Pb2CdS3 (P-3m1) by DFT (PBEsol) (remark: doubtful) → average high-frequency dielectric constant 14.38, orientationally averaged refractive index in the long-wavelength limit 3.792